crystal & space group & case & theory & remark & result \\
\hline
Sr8Hf3Ge5O24 & I4/mmm & (100) surface & r2SCAN meta-GGA & - & specific surface energy 1.4 J/m² \\
Nb10ZnAl4 & P2/m & (110) surface & r2SCAN meta-GGA & - & specific surface energy 2.3 J/m² \\
Zn3Re4Si5O6N10 & Cm & no spin & r2SCAN meta-GGA & - & K$_{0}$ 232 GPa \\
Li$_{4}$Mn$_{9}$O$_{20}$ & P$\bar{1}$, No. 2 & - & r2SCAN+U & - & theoretical E$_{gap}$ 2.0 eV \\
ZrPtGe & Pnma & (100) surface & r2SCAN meta-GGA & - & specific surface energy 2.1 J/m² \\
Ba$_{2}$Mg$_{4}$Pt$_{2}$Cu$_{7}$ & R$\bar{3}$m, No. 166 & - & r2SCAN meta-GGA & - & net magnetization 0.0 μB per atom \\
W$_{6}$PoSe$_{5}$S$_{6}$ & C2/m, No. 12 & - & r2SCAN+D4 & - & K$_{0}$ 51 GPa \\
FeAlSi & I4mm, No. 107 & - & r2SCAN meta-GGA & - & theoretical E$_{gap}$ 0.0 eV \\
Mg27Cd8SiTe36 & P-4m2 & (211) surface & r2SCAN meta-GGA & may be polar & specific surface energy 0.6 J/m² \\
SrCdAs$_{2}$ & Pnma, No. 62 & - & r2SCAN+rVV10 & - & mass density 5.83 g/cc; energy above the convex hull of competing phases 63 meV/atom; crystal binding energy relative to isolated atoms 3.13 eV atom⁻¹; N(E$_{F}$) 0.13 per eV per atom \\
In3GaN4 & Cm & - & r2SCAN+rVV10 & - & ΔH$_{f}$ -0.2 eV atom⁻¹ \\
Mg2MoO4 & Fd-3m & - & r2SCAN+U & - & mass density 4.46 g/cc; energy above the convex hull of competing phases 112 meV/atom \\
Ti9N10 & Cmmm & (001) surface, slab: large & RPBE & - & DFT-RPBE adsorption energy E$_{ads}$ of H -0.67 eV \\
Cd2SiO4 & R-3 & - & HSE06 hybrid DFT & - & theoretical direct band gap 3.35 eV; theoretical SOC-corrected band gap 3.34 eV \\
Ca$_{6}$Sn$_{13}$Te$_{20}$ & P4/mmm, No. 123 & - & r2SCAN+rVV10 & - & volume 32 Å³/atom \\
Pt$_{3}$Tl$_{2}$ & P6$_{3}$/mmc, No. 194 & - & r2SCAN meta-GGA & - & volume 24 Å³/atom \\